Simulation summary

Compound; Space group; Case; Theory; Remark; Result
Si (silicon); Fd-3m; decohesion at a (110) layer of germanium atoms substituting for silicon, germanium sheet concentration 1.19/nm², equivalent to 1 in every 4 primitive planar cells, neutral supercell, split at an interlayer distance of 1.92 Å and then relaxed, Ge on the exposed face; DFT (r2SCAN); on a k-mesh that may miss the band edges; computed band gap of the slab (with its surface states) 0.00 eV
rearranged form of bare β-Si3N4(0001); -; recoil ejection of N from the surface, PKA: outermost N with 2 N–Si bonds to the surface, direction: outward normal, cell: 1.50 nm², temperature: 0 K; DFT (r2SCAN); on a coarse k-mesh that may miss the band edges; computed band gap of the slab (before the kick) 3.23 eV
α-quartz SiO2(0001) with 9.7 geminal silanols per nm², then modified (added HCl: 0.7 per nm²); -; recoil ejection of HCl from the surface, kick along the outward normal to the group HCl as a whole, which has no covalent bonds to the surface and whose Cl is outermost, 1.44 nm² cell at 0 K; DFT (r2SCAN); on a coarse k-mesh that may miss the band edges; computed band gap of the slab (before the kick) 6.47 eV
LiF (lithium fluoride); Fm-3m; (100) face, 16.0 Å slab model cleaved across an interlayer gap of 1.99 Å, relaxed with (1×1) periodicity, each face ending in Li and F atoms; DFT (r2SCAN); on a k-mesh that may miss the band edges; computed band gap of the slab (with its surface states) 7.72 eV
HfO2 (hafnium oxide); P21/c; (100) face, baddeleyite structure, axes a < b < c, β = 100°, 20.2 Å slab, relaxed in the 1×1 cell, cut between atomic planes 0.72 Å apart, with O outermost on both sides; DFT (r2SCAN); on a k-mesh that may miss the band edges; computed band gap of the slab (with its surface states) 4.19 eV
bare anatase TiO2(101); -; recoil ejection of O from the surface, kick along the outward normal to the O atom, which has 3 O-Ti bonds to the surface and lies 0.64 Å below the highest atom, 1.16 nm² cell at 0 K; DFT (r2SCAN); on a coarse k-mesh that may miss the band edges; computed band gap of the slab (before the kick) 2.86 eV